Calculated properties

With r2SCAN+rVV10, we obtain for BeZr<sub>6</sub>Cl<sub>12</sub> in R-3 a density of 3.70 g/cm³, an energy above competing phases of -14 meV/atom and a cohesive energy of 4.88 eV/atom.
With DFT-r2SCAN, we obtain for HfPtAl in Pnma a density of 12.76 g/cm³, an energy above competing phases of 23 meV/atom, a cohesive energy of 6.31 eV/atom and a states at Fermi level of 0.45 per eV per atom.
With r2SCAN+U, we obtain for SrLaCuFeO<sub>5</sub> in Pmm2 a density of 6.10 g/cm³ and an energy above competing phases of 38 meV/atom.
With r2SCAN+rVV10, we obtain for Fe(OH)2 in Cc a density of 3.82 g/cm³, an energy above competing phases of 100 meV/atom and a cohesive energy of 4.19 eV/atom. Experimentally, Fe(OH)2 (P-3m1) has a cohesive energy of 1918.9 kJ/mol (298 K). Experimentally, Fe(OH)2 (hexagonal, P-3m1) has a density of 3.4 g/cm³ (298 K).
Calculations on LiAl2B2 in R-3m with DFT-r2SCAN yield a density of 2.29 g/cm³, a cohesive energy of 4.32 eV/atom and a states at Fermi level of 0.232 per eV per atom.
With DFT-PBE, we obtain for UWB<sub>4</sub> in Cmmm a density of 12.27 g/cm³, an energy above competing phases of -6 meV/atom, a cohesive energy of 7.12 eV/atom and a states at Fermi level of 0.77 per eV per atom.
Calculations on KTlTe2 in I-4 with DFT-PBEsol yield a density of 6.30 g/cm³ and a states at Fermi level of 0.29 per eV per atom.
Calculations on CaB2O4 in C2 with DFT-r2SCAN yield a density of 2.73 g/cm³, an energy above competing phases of 31 meV/atom and a cohesive energy of 6.59 eV/atom. In experiments on CaB2O4 (calciborite, Pccn), the density is 2.878 g/cm³.
Calculations on CuNiO<sub>2</sub> in C2/m with DFT-r2SCAN yield a density of 6.72 g/cm³, an energy above competing phases of 14 meV/atom and a cohesive energy of 4.51 eV/atom.
With DFT-r2SCAN, we obtain for tetragonal ZrOS a density of 5.60 g/cm³ and an energy above competing phases of 30 meV/atom. As measured, ZrOS (cubic, P213) has a density of 4.87 g/cm³.
Calculations on Li<sub>2</sub>Ca<sub>2</sub>BeO<sub>4</sub> in C2/m with DFT-r2SCAN yield a density of 2.83 g/cm³ and a cohesive energy of 5.07 eV/atom.
Calculations on LiFe2Cl5 in I41/amd with r2SCAN+U yield a density of 2.49 g/cm³.
Calculations on MgSiSe<sub>3</sub> in P4<sub>2</sub>/mnm with r2SCAN+rVV10 yield a density of 3.50 g/cm³, an energy above competing phases of 62 meV/atom and a cohesive energy of 3.80 eV/atom.
Calculations on NiVO<sub>4</sub> in C2/c with DFT-r2SCAN yield a density of 4.35 g/cm³ and a cohesive energy of 5.30 eV/atom.
With DFT-PBE, we obtain for urea (CH<sub>4</sub>ON<sub>2</sub>) a density of 1.26 g/cm³, an energy above competing phases of -3 meV/atom and a cohesive energy of 4.35 eV/atom.
With DFT-PBEsol, we obtain for Na<sub>2</sub>ZrGe<sub>2</sub>O<sub>7</sub> in C2/c a density of 4.22 g/cm³.
Calculations on KNaPd in P6<sub>3</sub>/mmc with DFT-r2SCAN yield a density of 3.42 g/cm³, a cohesive energy of 1.91 eV/atom and a states at Fermi level of 0.024 per eV per atom.
Calculations on LaZnSn<sub>2</sub> in P4/nmm with DFT-r2SCAN yield a density of 7.05 g/cm³, an energy above competing phases of 35 meV/atom, a cohesive energy of 3.53 eV/atom and a states at Fermi level of 0.42 per eV per atom.
With DFT-r2SCAN, we obtain for NaSbF<sub>6</sub> in R-3 a density of 3.54 g/cm³, an energy above competing phases of -193 meV/atom and a cohesive energy of 3.84 eV/atom.
With r2SCAN+rVV10, we obtain for KFeSb<sub>2</sub> in Pmma a density of 4.83 g/cm³, an energy above competing phases of 110 meV/atom, a cohesive energy of 3.04 eV/atom and a states at Fermi level of 0.30 per eV per atom.
Calculations on C<sub>28</sub>P<sub>10</sub>SCl<sub>6</sub> in P3 with r2SCAN+rVV10 yield a density of 2.09 g/cm³, an energy above competing phases of 23 meV/atom, a cohesive energy of 5.97 eV/atom and a states at Fermi level of 0.00 per eV per atom.
With r2SCAN+rVV10, we obtain for Cs<sub>3</sub>HgBr<sub>5</sub> in I4/mcm a density of 4.72 g/cm³, an energy above competing phases of -2 meV/atom and a cohesive energy of 2.74 eV/atom.
With r2SCAN+rVV10, we obtain for CsSnI<sub>3</sub> in P4/mbm a density of 4.57 g/cm³, an energy above competing phases of 20 meV/atom and a cohesive energy of 2.77 eV/atom.
With DFT-r2SCAN, we obtain for Na<sub>9</sub>Au<sub>2</sub>Sb<sub>4</sub> in R-3m a density of 4.13 g/cm³, an energy above competing phases of 34 meV/atom, a cohesive energy of 2.30 eV/atom and a states at Fermi level of 0.36 per eV per atom.
With DFT-r2SCAN, we obtain for MoN in R-3m a density of 9.09 g/cm³, a cohesive energy of 5.63 eV/atom and a states at Fermi level of 0.56 per eV per atom. Experiment gives MoN (hexagonal) a density of 9.18 g/cm³ (theoretical (full) density).
Calculations on La<sub>3</sub>NbSb<sub>5</sub> in P6<sub>3</sub>/mcm with r2SCAN+rVV10 yield a density of 7.47 g/cm³, an energy above competing phases of 42 meV/atom, a cohesive energy of 4.80 eV/atom and a states at Fermi level of 0.42 per eV per atom.
Calculations on ZrTi<sub>2</sub>Fe<sub>3</sub> in P6<sub>3</sub>/mmc with DFT-r2SCAN yield a density of 6.45 g/cm³, a cohesive energy of 4.80 eV/atom and a states at Fermi level of 0.969 per eV per atom.
With DFT-PBE, we obtain for F₇KMnZr in Cmcm a density of 3.43 g/cm³, an energy above competing phases of -2 meV/atom and a cohesive energy of 5.09 eV/atom.
With DFT-r2SCAN, we obtain for Fr<sub>2</sub>InBr<sub>5</sub> in P4/mmm a density of 4.64 g/cm³ and an energy above competing phases of 8 meV/atom.
Calculations on PdSi<sub>2</sub>Se<sub>5</sub> in Cm with optB86b-vdW yield a density of 4.58 g/cm³ and an energy above competing phases of 30 meV/atom.
Calculations on KZnFeF<sub>6</sub> in Imma with r2SCAN+U yield a density of 3.29 g/cm³.
With r2SCAN+U, we obtain for Ni<sub>3</sub>Os<sub>2</sub>O<sub>8</sub> in P1 a density of 8.47 g/cm³ and an energy above competing phases of 63 meV/atom.